Computed values

pyrochlore La2Hf2O7 [No. 227], native La interstitial (La_i), at the chemical potential limit most favorable to the defect
functional: r²SCAN with HSE06 band edges
remark: further charges may be stable
formation energy with Fermi level at valence band top (charge +3): -8.13 eV
formation energy with Fermi level at valence band top (charge +2): -3.51 eV

columbite CoNb2O6(010) slab, outermost layer 6 O, subsurface Co
functional: r²SCAN+U
tensile surface stress averaged over directions: -0.2 N/m

Ba2 Ca1 O6 Te1(100) slab [No. 225], outermost layer O, subsurface 2 Ba and, on the other side, outermost layer CaTeO4, subsurface O
functional: DFT (r2SCAN)
mean surface energy: 1.17 J/m²
filled surface states above valence top: 1.13 eV
empty surface states below conduction bottom: 1.70 eV
mean tensile surface stress averaged over directions: 1.4 N/m

Ba2 Se4 Si1 [No. 11], native Si interstitial (Si_i)
functional: r²SCAN+rVV10 with HSE06 band edges
transition level above valence band (+4/+2): 0.10 eV
transition level below conduction band (+4/+2): 3.15 eV
transition level above valence band (+2/0): 1.37 eV
transition level below conduction band (+2/0): 1.88 eV
transition level above valence band (0/-1): 1.81 eV
transition level below conduction band (0/-1): 1.44 eV